MgSc2SnO6 (P-3m1)
functional: GW (G0W0@HSE06)
theoretical band gap: 2.93 eV

Cd2Hg3S3Se2 (R-3m)
functional: mTASK
theoretical band gap: 0.00 eV

trigonal TaPtSe4 (P-3m1), P-3m1 atomic arrangement with 50% mixed pairs
functional: rev-vdW-DF2
theoretical band gap: 0.00 eV

Sc4Se3Te3 (R-3m), -0.75% biaxial strain in the (0001) plane
functional: vdW-DF
theoretical band gap: 0.40 eV

tetragonal InVO4 (indium orthovanadate) (I41/a)
functional: DFT (PBEsol)
theoretical band gap: 1.60 eV

cubic Mn (elemental manganese) (Fm-3m), at 10 gigapascals
functional: PBEsol+DMFT
theoretical band gap: 0.00 eV
expt.: Mn (β, P4132) at ambient pressure: band gap = 0 eV (metallic, no gap)

tetragonal Ni3P2 (P-4m2)
functional: HSEsol+SOC
theoretical band gap: 0.00 eV

monoclinic Mo4Ru6CoNi (Cm)
functional: hybrid DFT (HSE06)
theoretical band gap: 0.00 eV

NdTeF (P4/nmm)
functional: PBEsol+SOC
theoretical band gap: 0.00 eV

hexagonal YI3 (yttrium triiodide) (P63/m), keeping the NpI3 lattice
functional: HISS
theoretical band gap: 3.39 eV

monoclinic PdCo2Pt5Ni2 (P2/m), uniaxially strained by -2% along [100]
functional: LDA+SOC
theoretical band gap: 0.00 eV

Mg5Hf3 (I4/mmm)
functional: SOGGA11
theoretical band gap: 0.00 eV